Simulation summary

According to transition-state theory on r²SCAN+rVV10, the reaction O-AsCl2* + H2O → O-AsCl(OH)* + HCl (co-reactant's ligand exchange; following O-H* + AsCl3 → O-AsCl2* + HCl; the grafted As is bonded to one O of the surface) on α-cristobalite SiO2(101) with 4.9 single silanols per nm² (1.63 nm² cell) (remark: this method missed its lab check on barriers; a higher saddle may lie on the way; the products lie above the transition state) has a common logarithm of the reaction rate in s⁻¹ per open site under 1 Torr of reactant gas at 100 °C of -0.7, a common logarithm of the reaction rate in s⁻¹ per open site under 1 Torr of reactant gas at 200 °C of -0.2, a common logarithm of the reaction rate in s⁻¹ per open site under 1 Torr of reactant gas at 300 °C of 0.1, a common logarithm of the reaction rate in s⁻¹ per open site under 1 Torr of reactant gas at 400 °C of 0.4, a log10 of the rate constant (s⁻¹) for reaction from the adsorbed state at 100 °C of 0.2 and a log10 of the rate constant (s⁻¹) for reaction from the adsorbed state at 200 °C of 2.7.